Calculations on ScHf2N2 (Immm) with r²SCAN yield a net magnetic moment μ of 0.00 μB/atom. With r²SCANh, we obtain for Ca2Hg2Ti3GeO12 (P2_1/c) a theoretical bandgap of 3.48 eV. With r²SCAN, we obtain for Li3BC2 (C2/m) a spectral width of the transparent region above the lowest plasmon frequency of 0.00 eV, an energy width of the hyperbolic regime of 0.45 eV, a C* value in CIELAB colour space of 33, a CIELAB lightness of 87, an a* of 2 and a b* (yellowness/blueness) of 33. With r²SCAN, we obtain for Fe3Ni (P4/mmm) a formation energy per atom of -0.04 eV atom⁻¹.